When Ti5Ir4 [P-3m1] is calculated with r²SCAN (remark: the magnetic order is undecided), the largest atom-resolved magnetic moment is 0.31 Bohr magnetons, the magnetic polarization J is 0.06 T, the magnitude of the spin polarisation of the Fermi-level density of states is 59 % and the E(lowest non-FM order) − E(FM) is 0.0 meV per magnetic atom. When Li₇CuGa₈S₁₆(100) surface [P4̄] (alternative termination) is calculated with r2SCAN+rVV10, the surface formation energy is 0.7 J m⁻². When niobium(IV) selenide [Pm] is calculated with r2SCAN+rVV10, the magnetization M is 0.0 Bohr magnetons per atom. We ran GGA-PBEsol on Ta₁₀NbPd [P4/mmm] and found that its cell volume per atom is 17 Å³ per atom.